Computed values

According to DFT (r2SCAN), F at an interstitial site paired with substitutional Ge on the Ga site (Fᵢ–Ge(Ga)) in GaN (charge 0, Cs symmetry, local vibrational mode: the 7th highest of 8 found about its light atoms, in a phonon gap) (remark: further local modes may be missing) has a fraction of the mode's kinetic energy localized on the defect's F atom of 0.65, a proportion of the vibrational mode's kinetic energy carried by an N neighbour 2.39 Å away from the F of the defect (greater share of 2 such neighbours) of 0.07, a mode kinetic energy fraction on N at 2.39 Å from the defect F atom (lower value of 2 such neighbors) of 0.06, a mode kinetic energy fraction on N at 2.30 Å from the defect's F of 0.04, a mode kinetic energy fraction on N at 2.31 Å from the defect's F of 0.03 and an angle between the c axis and the displacement of the defect F atom of 88 degrees.